[HISS] InPt5, (010) film, approximately 12 Å thick: work function = 5.6 eV
[HLE16] Br2ClIn2K(110) slab in I4/mmm, tetragonal, slab thickness = 9.6 Å: computed band gap = 3.3 eV
[r²SCAN] Ir2Mo5Nb in P-4m2, tetragonal: lattice constant a = 4.994 Å, lattice constant c = 5.004 Å
[HSE03+SOC] NiBi in Cmcm, (100) surface, 5.5 Å film (remark: doubtful: it includes the strain energy of another functional's geometry): surface energy = 0.6 J/m2
[r²SCAN] C2GaSTi4 in P-6m2, hexagonal, neutral S-on-C antisite defect, vs. pure elements, 32 atoms/cell: formation energy = 0.2 eV
[PET-OMAD-S (machine-learned potential)] Si4Ti3W2Zr in Amm2, orthorhombic: transverse speed of sound in a polycrystal = 3.755 km/s, elastic Debye temperature = 502.7 K
[MACE-MPA-0 (machine-learned potential)] Cl4F4Ge2Sn in C2/m, monoclinic (remark: doubtful: it includes the strain energy of another functional's geometry): energy of mixing from Ge2SnF8 and Ge2SnCl8 in the C2/m structure = -15.69 meV/atom
[PBEsol] ordered In0.5Al0.5As in Amm2, orthorhombic, Sn at the In position (8-fold site), 1-in-12 replacement: substitution energy = 0.1 eV
[HSE06+D3(BJ)] 1T-Se2Ti, Lu at the Ti position, 11.1% Lu-doped: density of states within about 0.4 eV of the Fermi level = 0.142 states/eV per atom
[r²SCAN] Al4Cu3Ir4Mo in C2, monoclinic, neutral Ir vacancy (next to 5 Al, 4 Cu, 2 Ir and 1 Mo), vs. pure elements, 36 atoms/cell: formation energy = 2.5 eV
[PBEsol+D3(BJ)] Ba3SSe2 in P-3m1, trigonal, neutral Se vacancy, vs. pure elements, 24 atoms/cell (remark: doubtful): formation energy = 5.5 eV
[MACE-MPA-0 (machine-learned potential)] AgSeTeY in C2/m, monoclinic: volume = 28 Å³/atom
[PBEsol] AgCa4Pt3 in R-3m, rhombohedral, neutral Ca-on-Ag antisite defect, vs. pure elements, 32 atoms/cell: formation energy = 0.7 eV
[rev-vdW-DF2] AgPbI3 in Cmc21, sheet, 1 layer: mean electron effective mass = 0.43 m_e
[OFR2] AsGa3InN3 in Cm, monoclinic (remark: doubtful: it includes the strain energy of another functional's geometry): formation energy = -0.2 eV/atom
[optB88-vdW] Hg2Sb12Se7Te14 in R3, rhombohedral, widely separated impurity pair (remark: doubtful: it includes the strain energy of another functional's geometry): interaction energy of the pair (negative for attraction) = 0.005 eV
[MGGAC] CsNaHgTe2 in I-4m2, (100) surface, 7.1 Å film: ionization energy = 4.3 eV
[r2SCAN+rVV10] Sr4CaS5 in I4/mmm: formation energy = -2.5 eV/atom
[PBEsol] CSi6Sn5 in C2, monoclinic: volume = 23 Å³/atom
[r²SCAN] ordered Sn0.125Ge0.75Si0.125 in R3m, rhombohedral, neutral Si vacancy, periodic cell with 32 atoms: mean outward shift of the defect site's first shell of neighbours = -0.219 Å, largest shift of a host atom = 0.220 Å
[mBJ] Zn2Si2As3Sb in C2, Ge substituting for Sb, 1 in 4 (remark: doubtful: the moment doesn't fit the electron count, so bands are partly filled on this k-mesh): computed widest gap near the Fermi level = 1.144 eV, computed gap between filled and empty levels = 0.000 eV
[TM] skippenite (Bi2Se2Te) in R-3m, rhombohedral, P at the Se position, 1-in-14 replacement (remark: doubtful): net spin moment of the cell = 0.291 μB, largest spin moment on one atom = 0.042 μB
[LDA] Ca4GaP in P4/mmm, tetragonal: density of states within about 0.4 eV of the Fermi level = 0.384 states/eV per atom
[r²SCAN] CsTl2NbTe4 in I-42m, (001) surface, 18.0 Å film: computed smallest direct gap = 1.882 eV